Q: What does r²SCAN give for an O atom (bonded to 1 In, 1 Ga and 1 Zn; 2.87 Å from the defect) at interstitial H (charge -1; as H on metal; nearest metals Ga at 1.6 Å, Ga at 1.8 Å, Ga at 2.6 Å, Zn at 2.7 Å and Zn at 3.4 Å) in low-density amorphous structure of InGaZnO4 at 5.24 grams per cubic centimetre (remark: such values missed their lab check; a learned potential made the glass; usually not the lowest form at this charge)?
A: The oxygen-17 quadrupolar coupling C_Q is 4.06 MHz and the electric field gradient asymmetry parameter is 0.55.